Simulation summary

We ran r2SCAN+rVV10 on MnZrTe4 [P2/m] and found that its calculated band gap E$_{g}$ is 0.00 eV.
When K$_{5}$WO$_{6}$ [C2/m, monoclinic] is calculated with HSE06, the calculated band gap E$_{g}$ is 0.74 eV.